Calculated properties

Within RPBE//r²SCAN+rVV10, the etch step (*Si)3Si• + CF4(g) → (*Si)3SiF + CF3(g) (the dangling bond taking F from CF4) on Si(111) with one F on each top Si atom (A = 1.15 nm² per surface cell) (remark: not checked against measurements) is found to have an adsorption energy before reaction (negative if bound) of 0.13 eV, a reaction energy (from the separated reactants to the separated products) of -0.18 eV, a reaction energy (from the separated reactants to the adsorbed products, before desorption) of -0.03 eV and a desorption energy of the gaseous product of -0.15 eV.

The reaction N-H* + SiMe3(NC4H8) → N-SiMe3* + pyrrolidine (first ligand exchange) on β-Si₃N₄(0001) with 6.0 surface NH₂ and 6.0 surface NH species per square nanometre (lateral cell area of 1.50 nm²) was studied in RPBE//r²SCAN+rVV10 (remark: not checked against measurements), where its adsorption energy before reaction (negative if bound) equals 0.37 eV, its reaction energy (from the separated reactants to the separated products) equals 0.19 eV, its reaction energy (from the separated reactants to the adsorbed products, before desorption) equals 0.45 eV and its desorption energy of the gaseous product equals -0.26 eV.

Within HSE06-D3(BJ)//r²SCAN+rVV10, the reaction GeH4(g) + Cl* → GeH3* + HCl(g) (exchange with a surface group; the two bonds swap partners) at a surface Ge atom next to Si on chlorine-terminated Si(001)-2×1 surface (lateral cell area of 2.36 nm²) (remark: not checked against measurements) is found to have an adsorption energy before reaction (negative if bound) of -0.19 eV, a reaction energy (from the separated reactants to the separated products) of -0.04 eV and a reaction energy (from the separated reactants to the adsorbed products, before desorption) of 0.09 eV.

Within rev-vdW-DF2//r²SCAN+rVV10, the etch step *PH + HF(g) → F (on 2 In) + *PH-H (HF splitting its H-F bond) on InP(100)-(2×2), ending in P dimers with one H each (A = 1.39 nm² per surface cell) (remark: not checked against measurements) is found to have an adsorption energy before reaction (negative if bound) of -0.33 eV and a reaction energy (from the separated reactants to the product) of -0.52 eV.

The reaction Mg-O-H* + HfCl4 → Mg-O-HfCl3* + HCl (next cycle's ligand exchange; following O-H* + MgCp2 → O-Mg(C5H5)* + CpH and then O-Mg(C5H5)* + H2O → O-Mg(OH)* + CpH; the grafted Mg is bonded to two O and one OH of the surface) on α-cristobalite SiO₂(101) surface with a single-silanol density of 4.9 nm⁻² (lateral cell area of 1.63 nm²) was studied in ωB97M-V//r²SCAN+rVV10 (remark: not checked against measurements; other bonds change too; the reference surface relaxed to a lower form), where its adsorption energy before reaction (negative if bound) equals -2.36 eV, its reaction energy (from the separated reactants to the separated products) equals -0.14 eV, its reaction energy (from the separated reactants to the adsorbed products, before desorption) equals -0.53 eV and its desorption energy of the gaseous product equals 0.39 eV.

Within HSE06-D3(BJ)//r²SCAN+rVV10, the reaction In(CH3)3(g) → In(CH3)2* + CH3* (dissociative adsorption; In(CH3)2 goes to the N atom and CH3 to the Al atom) at two top atoms that surface each other across a trough (bare Al and bare N) on clean AlN(10-10) (1.23 nm² cell) (remark: not checked against measurements) is found to have an adsorption energy before reaction (negative if bound) of -2.53 eV and a reaction energy (from the separated reactants to the product) of -2.73 eV.

The reaction SiHCl3(g) → SiHCl2* + Cl* (dissociative adsorption; SiHCl2 goes to the C atom and Cl to the Si atom) at the two atoms of one dimer (bare Si and bare C) on 2×1-reconstructed Si(001), otherwise H-terminated (lateral cell area of 2.36 nm²) was studied in HSE06-D3(BJ)//r²SCAN+rVV10 (remark: not checked against measurements), where its adsorption energy before reaction (negative if bound) equals -0.56 eV and its reaction energy (from the separated reactants to the product) equals -2.84 eV.

Within RPBE//r²SCAN+rVV10, the reaction O-H* + Ta(NMe2)5 → O-Ta(NMe2)4* + HNMe2 (first ligand exchange) on hydroxylated m-HfO₂(1̄11) (2.3 terminal OH nm⁻², 2.3 bridging OH nm⁻²) (lateral cell area of 1.31 nm²) (remark: not checked against measurements) is found to have an adsorption energy before reaction (negative if bound) of 1.22 eV, a reaction energy (from the separated reactants to the separated products) of 0.40 eV, a reaction energy (from the separated reactants to the separated products, at the best site found) of 0.07 eV, a reaction energy (from the separated reactants to the adsorbed products, before desorption) of 0.62 eV and a desorption energy of the gaseous product of -0.22 eV.

The ligand transfer F* + AlCl2(CH3) → Cl* + AlFCl(CH3), which hands Cl to a top Ga atom (originally bonded to 3 F and 2 O) on fluorinated β-Ga₂O₃ (010) surface with an F coverage of 11.6 nm⁻² (A = 1.37 nm² per surface cell) was studied in HSE06-D3(BJ)//r²SCAN+rVV10 (remark: not checked against measurements; the surface is metastable, as it has a lower form), where its adsorption energy before reaction (negative if bound) equals -2.54 eV, its reaction energy (from the separated reactants to the separated products) equals -0.70 eV, its reaction energy (from the separated reactants to the adsorbed products, before desorption) equals -2.54 eV and its desorption energy of the gaseous product equals 1.85 eV.

The reaction O-SiMe3* + H2O → O-H* + SiMe3(OH) (inhibitor's displacement; following O-H* + SiMe3(NMe2) → O-SiMe3* + HNMe2; the grafted Si is bonded to one O of the surface) on hydroxyl-terminated α-Al₂O₃(0001), 15.3 bridging OH per nm² (lateral cell area of 1.37 nm²) was studied in ωB97M-V//r²SCAN+rVV10 (remark: not checked against measurements), where its adsorption energy before reaction (negative if bound) equals -0.62 eV and its reaction energy (from the separated reactants to the separated products, at the best site found) equals 0.17 eV.

The reaction SiH4(g) → SiH3* + H* (dissociative adsorption; SiH3 goes to the Sn atom and H to the Ge atom) at neighbouring atoms of two dimers in one row (bare Ge and bare Sn) on clean Ge(001)-(2×1) surface (lateral cell area of 2.56 nm²) was studied in r²SCAN+rVV10 (remark: not checked against measurements), where its adsorption energy before reaction (negative if bound) equals -0.36 eV and its reaction energy (from the separated reactants to the product) equals -0.95 eV.

Within ωB97M-V//r²SCAN+rVV10, the etch step CH3F(g) → CH3 (on 1 O) + F (on 1 Ti) (CH3F breaking its C-F bond) on bare anatase TiO2(001) (1.28 nm² cell) (remark: not checked against measurements) is found to have an adsorption energy before reaction (negative if bound) of -0.76 eV and a reaction energy (from the separated reactants to the product) of -2.51 eV.

The reaction Si2H6(g) → Si2H5* + H* (dissociative adsorption) at the two atoms of one dimer (bare Si and bare Si) on clean Si(001)-(2×1) with one P substituted at the closest like top-layer site that is not bonded to the reaction site (lateral cell area of 2.36 nm²) was studied in HSE06-D3(BJ)//r²SCAN+rVV10 (remark: not checked against measurements), where its adsorption energy before reaction (negative if bound) equals -0.84 eV and its reaction energy (from the separated reactants to the product) equals -2.77 eV.

The reaction SbH3(g) → SbH2* + H* (dissociative adsorption) at neighbouring atoms of two dimers in one row (bare Ge and bare Ge) on clean Ge(001)-(2×1) surface (lateral cell area of 2.56 nm²) was studied in rev-vdW-DF2//r²SCAN+rVV10 (remark: not checked against measurements), where its adsorption energy before reaction (negative if bound) equals -0.64 eV and its reaction energy (from the separated reactants to the product) equals -1.40 eV.

The ligand transfer F* + AlCl(CH3)2 → Cl* + AlF(CH3)2, which hands Cl to a top Zn atom (originally bonded to 4 F and 1 O) on fluorinated wurtzite ZnO(10-10), with 11.9 F per nm² (1.34 nm² cell) was studied in r²SCAN+rVV10 (remark: not checked against measurements; the surface is metastable, as it has a lower form), where its adsorption energy before reaction (negative if bound) equals -2.04 eV, its reaction energy (from the separated reactants to the separated products) equals -0.80 eV, its reaction energy (from the separated reactants to the adsorbed products, before desorption) equals -2.62 eV and its desorption energy of the gaseous product equals 1.82 eV.